Crystal, Case, Functional, Remark, Outward E_kin of Al after escape (estimate for 10.19 eV recoil) [eV], Outward E_kin of Al after escape (estimate for 11.59 eV recoil) [eV]
initially clean Al(111) with 14.5 O atoms added per nm², "recoil ejection of Al from the surface, Al pushed directly away from the surface along its normal, 9 Al-Al and 3 Al-O bonds holding it, 0.72 Å beneath the uppermost atom, 0.83 nm² cell at 0 K", r²SCAN molecular dynamics, not checked against measurements, 0.10, 2.08